Q: What does GGA-PBEsol give for Ta₃W₂Al₅ (P4/mmm, tetragonal)?
A: The density is 10.92 g/cm³, the mean distance to the nearest neighbour is 2.773 Å, the lattice constant a is 2.773 Å, the lattice constant c is 20.67 Å and the mean distance from the Al site to its 12 nearest neighbours is 2.824 Å.

Q: What does GGA-PBE give for In₂GaAl₃N₆ (P31c, trigonal)?
A: The density is 5.124 g/cm³, the mean distance to the nearest neighbour is 1.954 Å, the lattice constant a is 5.691 Å and the lattice constant c is 10.73 Å.

When unstrained K2SnBr6 (phase not stated) is measured, the density is 3.783 g/cm³.
Q: What does r²SCAN give for cubic K₂SnBr₆ (biaxially strained by +0.8% in the (001) plane)?
A: The density is 3.708 g/cm³, the mean distance to the nearest neighbour is 2.871 Å, the shortest distance from Br to its first shell of neighbours is 2.612 Å, the longest distance from Br to its first shell of neighbours is 2.620 Å and the strain normal to the (001) plane is -0.877 %.

Q: What does GGA-PBEsol give for L12-ordered Fe₃Au?
A: The density is 11.86 g/cm³, the mean distance to the nearest neighbour is 2.623 Å, the lattice constant a is 3.709 Å and the mean distance from the Fe site to its 12 nearest neighbours is 2.623 Å.

When Cs2KYCl6 (Fm-3m) is measured, a = 11.128 Å (elpasolite (cubic K2NaAlF6 type), powder X-ray diffraction).
Q: What does GGA-PBEsol give for Cs₂KYCl₆ (Fm-3m, cubic)?
A: The density is 2.956 g/cm³, the mean distance to the nearest neighbour is 2.900 Å, the lattice constant a is 11.09 Å and the mean distance from the K site to its 6 nearest neighbours is 2.942 Å.

Q: What does GGA-PBE give for CdZnSe₂ (P-4m2, tetragonal)?
A: The density is 5.279 g/cm³, the mean distance to the nearest neighbour is 2.542 Å, the lattice constant a is 4.193 Å, the lattice constant c is 6.007 Å and the mean distance from the Se site to its 4 nearest neighbours is 2.581 Å.

Task: estimate the PBE+D3(BJ) result for NaH₄GaO₄ (P2/m, monoclinic).
Answer: density 2.995 g/cm³, mean distance to the nearest neighbour 1.211 Å, lattice constant a 4.641 Å, lattice constant b 3.218 Å, lattice constant c 5.969 Å and β of the conventional cell 91.43 °

Q: What does DFT-LDA give for In₄NAsSb₂ (R3m, rhombohedral)?
A: The density is 6.081 g/cm³, the mean distance to the nearest neighbour is 2.492 Å, the lattice constant a is 4.194 Å, the lattice constant c is 42.57 Å and the mean distance from the In site to its first shell of neighbours is 2.567 Å.

Q: What does GGA-PBEsol give for In2Al2GaN5 (C2)?
A: The density is 5.662 g/cm³, the mean distance to the nearest neighbour is 1.951 Å, the lattice constant a is 10.29 Å, the lattice constant b is 4.647 Å, the lattice constant c is 7.290 Å and the β of the conventional cell is 134.6 °.

Task: estimate the GGA-PBE result for GeZrSi₂O₈ (I-4, tetragonal).
Answer: density 4.917 g/cm³, mean distance to the nearest neighbour 1.727 Å, lattice constant a 4.603 Å, lattice constant c 11.10 Å and mean distance from the Ge site to its 8 nearest neighbours 2.172 Å

Q: What does r²SCAN give for HfZrGe₂O₈ (Amm2, orthorhombic)?
A: The density is 7.039 g/cm³, the mean distance to the nearest neighbour is 1.927 Å, the lattice constant a is 3.560 Å, the lattice constant b is 6.586 Å, the lattice constant c is 10.93 Å and the mean distance from the Ge site to its 4 nearest neighbours is 1.906 Å.

Q: What does GGA-PBE give for AlBN₂ (P3m1, trigonal)?
A: The density is 3.267 g/cm³, the mean distance to the nearest neighbour is 1.649 Å, the lattice constant a is 2.871 Å, the lattice constant c is 4.687 Å and the mean distance from the B site to its 4 nearest neighbours is 1.687 Å.

Task: estimate the GGA-PBEsol result for MnPtPdNi (Pmmm, orthorhombic).
Answer: density 13.02 g/cm³, mean distance to the nearest neighbour 2.635 Å, lattice constant a 3.662 Å, lattice constant b 3.789 Å, lattice constant c 3.816 Å and mean distance from the Mn site to its 12 nearest neighbours 2.656 Å

In the lab, Bi (R-3m) shows a density of 9.7 g/cm³ (293 K) and a = 4.546, c = 11.862 Å (hexagonal axes, 298 K, asymmetric X-ray film method).
Task: estimate the GGA-PBE result for rhombohedral Bi.
Answer: density 9.416 g/cm³, mean distance to the nearest neighbour 3.107 Å, lattice constant a 4.585 Å, lattice constant c 12.14 Å and mean distance from the Bi site to its 3 nearest neighbours 3.107 Å

Task: estimate the GGA-PBEsol result for ZrHfSe4 (P4/mmm).
Answer: density 7.104 g/cm³, mean distance to the nearest neighbour 2.806 Å, lattice constant a 4.591 Å, lattice constant c 6.496 Å and mean distance from the Se site to its 4 nearest neighbours 2.812 Å

Task: estimate the r²SCAN result for CdIn₄As₄S (R3m, rhombohedral).
Answer: density 5.363 g/cm³, mean distance to the nearest neighbour 2.602 Å, lattice constant a 4.296 Å, lattice constant c 52.49 Å and mean distance from the In site to its 4 nearest neighbours 2.628 Å

Task: estimate the GGA-PBE result for LaNi₂SnSi (I4mm, tetragonal).
Answer: density 7.141 g/cm³, mean distance to the nearest neighbour 2.538 Å, lattice constant a 4.278 Å, lattice constant c 10.24 Å and mean distance from the Si site to its 4 nearest neighbours 2.329 Å

Q: What does GGA-PBEsol give for SnSi7 (I-42m)?
A: The density is 3.038 g/cm³, the mean distance to the nearest neighbour is 2.379 Å, the lattice constant a is 5.569 Å, the lattice constant c is 11.11 Å and the mean distance from the Sn site to its 4 nearest neighbours is 2.558 Å.

Q: What does GGA-PBEsol give for Ge₄TiSnO₈ (P2/m, monoclinic)?
A: The density is 4.957 g/cm³, the mean distance to the nearest neighbour is 1.977 Å, the lattice constant a is 7.296 Å, the lattice constant b is 3.036 Å, the lattice constant c is 8.849 Å and the β of the conventional cell is 90.49 °.

Task: estimate the GGA-PBE result for AuPS₄ (I-4, tetragonal).
Answer: density 4.111 g/cm³, mean distance to the nearest neighbour 2.127 Å, lattice constant a 6.566 Å, lattice constant c 6.674 Å and mean distance from the Au site to its 4 nearest neighbours 2.415 Å

Q: What does GGA-PBEsol give for HfSiC₂ (P3m1, trigonal)?
A: The density is 7.391 g/cm³, the mean distance to the nearest neighbour is 1.972 Å, the lattice constant a is 3.305 Å, the lattice constant c is 10.95 Å and the mean distance from the Hf site to its 4 nearest neighbours is 2.113 Å.

Experimentally, Si (diamond, Fd-3m) has a density of 2.3296 g/cm³ (298 K, X-ray density).
Q: What does rev-vdW-DF2 give for Si (Cmcm, orthorhombic)?
A: The density is 2.892 g/cm³, the mean distance to the nearest neighbour is 2.541 Å, the lattice constant a is 3.550 Å, the lattice constant b is 3.640 Å, the lattice constant c is 4.992 Å and the shortest distance from Si to another atom is 2.541 Å.

Task: estimate the GGA-PBEsol result for TaCo₇ (P4/mmm, tetragonal).
Answer: density 11.11 g/cm³, mean distance to the nearest neighbour 2.447 Å, lattice constant a 3.540 Å, lattice constant c 7.078 Å and mean distance from the Ta site to its 12 nearest neighbours 2.554 Å

Q: What does r²SCAN give for Sr₂HfNbO₆ (P4/mmm, tetragonal)?
A: The density is 6.639 g/cm³, the mean distance to the nearest neighbour is 2.199 Å, the lattice constant a is 4.075 Å, the lattice constant c is 8.174 Å and the mean distance from the Hf site to its 6 nearest neighbours is 2.048 Å.

Task: estimate the GGA-PBE result for ScCo₃P₂ (P6/mmm, hexagonal).
Answer: density 6.316 g/cm³, mean distance to the nearest neighbour 2.352 Å, lattice constant a 5.012 Å, lattice constant c 3.429 Å and mean distance from the Sc site to its 18 nearest neighbours 2.989 Å

Q: What does GGA-PBE give for LaTiFe₄Si₄ (C2/m, monoclinic)?
A: The density is 5.939 g/cm³, the mean distance to the nearest neighbour is 2.376 Å, the lattice constant a is 10.22 Å, the lattice constant b is 3.932 Å, the lattice constant c is 7.830 Å and the β of the conventional cell is 111.8 °.

Task: estimate the PBE+D3(BJ) result for TaSSe (P6₃mc, hexagonal).
Answer: density 8.007 g/cm³, mean distance to the nearest neighbour 2.509 Å, lattice constant a 3.362 Å, lattice constant c 12.37 Å and mean distance from the Ta site to its 6 nearest neighbours 2.532 Å

Task: estimate the GGA-PBE result for CaLa₄ZnSe₈ (I-4, tetragonal).
Answer: density 5.801 g/cm³, mean distance to the nearest neighbour 2.868 Å, lattice constant a 8.900 Å, lattice constant c 9.345 Å and mean distance from the Zn site to its 4 nearest neighbours 2.722 Å

Q: What does GGA-PBEsol give for NdMo6Te8 (R-3)?
A: The density is 8.030 g/cm³, the mean distance to the nearest neighbour is 2.724 Å, the lattice constant a is 9.913 Å, the lattice constant c is 12.69 Å and the mean distance from the Te site to its first shell of neighbours is 2.781 Å.

Q: What does GGA-PBEsol give for Ba₂ZrHfO₆ (P4/mmm, tetragonal)?
A: The density is 7.318 g/cm³, the mean distance to the nearest neighbour is 2.253 Å, the lattice constant a is 4.172 Å, the lattice constant c is 8.347 Å and the mean distance from the Hf site to its 4 nearest neighbours is 2.079 Å.

Measurements on CrP (Pnma) find a density of 5.49 g/cm³ (X-ray).
Task: estimate the GGA-PBEsol result for CrP (P6₃/mmc, hexagonal).
Answer: density 5.800 g/cm³, mean distance to the nearest neighbour 2.299 Å, lattice constant a 3.037 Å, lattice constant c 5.949 Å and mean distance from the P site to its 6 nearest neighbours 2.299 Å

Task: estimate the GGA-PBEsol result for Cd₄NSbBr₂ (I-4m2, tetragonal).
Answer: density 6.593 g/cm³, mean distance to the nearest neighbour 2.565 Å, lattice constant a 5.414 Å, lattice constant c 12.81 Å and mean distance from the Cd site to its first shell of neighbours 2.668 Å